Simulation summary

DFT-HSE06 predicts that the oxygen self-interstitial paired with the oxygen self-interstitial in m-HfO2 (charge -1, spin 1/2, about C1 symmetry, nucleus: O with 1 O at 1.46 Å and 3 Hf at 2.17 to 2.79 Å, part of the defect, 4.48 Å from the atom with the most spin) (remark: this charge is never the stable one) has a ¹⁷O principal hyperfine coupling constant (smallest in magnitude) of -0.10 MHz, a ¹⁷O HFC principal value Aii (second largest in magnitude) of 0.11 MHz, a principal component of A(¹⁷O) with the largest absolute value of 0.21 MHz and a core spin-polarisation contribution to A_iso(¹⁷O) of 0.02 MHz.
DFT-HSE06 predicts that a substitutional phosphorus impurity at the oxygen site in quartz (SiO2) (space group P3221, no. 154) (charge 0, spin 1/2, about C1 symmetry, nucleus: O with 2 Si at 1.61 to 1.62 Å, 3.01 Å from the atom with the most spin) has a ¹⁷O principal hyperfine coupling constant (smallest in magnitude) of -4.60 MHz, a ¹⁷O HFC principal value Aii (second largest in magnitude) of -4.71 MHz, a principal component of A(¹⁷O) with the largest absolute value of -14.0 MHz and a core spin-polarisation contribution to A_iso(¹⁷O) of 2.21 MHz.